{"formula": "VTi₁₆Fe₁₂Ca₃O₄₈", "sg": "R3, No. 146", "xc": "r2SCAN+U", "theoretical density [g/cc]": 4.71, "E_compound − E_competing phases [meV atom⁻¹]": 49}